First-principles data

r²SCAN gives ScMn2Co9 (space group R-3m) a Co–Co nearest-neighbor distance of 2.33 Å, a shortest Mn–Co distance of 2.71 Å and a shortest Sc–Co distance of 2.74 Å.